Computed values

We ran rVV10 on TiSnPtS6 in P3m1 (on the lattice of HfSnPtS6) and found that its min. optical phonon freq. at Γ (imag. as negative) is -77.86 1/cm.
When Ba2Sc2AsP in Imma is calculated with DFT-HSE06, the N(E) within ~0.4 eV of E$_F$ is 0.581 states/eV per atom.
When HfPd in Cmcm is calculated with DFT-HSE06 (remark: without LO-TO splitting), the highest-frequency Γ mode without LO–TO splitting is 176 1/cm.
We ran DFT (LDA) on GaInN$_4$Y$_2$ in Amm2 and found that its volume is 15.1 Å3/atom.